Simulation summary

compound & symmetry & theory & mean electron mass [m_e] \\
\hline
ordered Hf₀.₅Zr₀.₅O₂ & P-4m2 & DFT-LDA & 0.83 \\